Simulation summary

Crystal, Symmetry, Theory, Magnetic moment per atom [μ_B/atom]
Co2CaSi4O12, C2, PBEsol, 0.42